Simulation summary

## intermetallic Mg<sub>6</sub>InBi<sub>5</sub> (space group P-1, #2), (0 1 0) slab, 19.6 Å thick layer
r2SCAN results
calculated band gap: 0.00 eV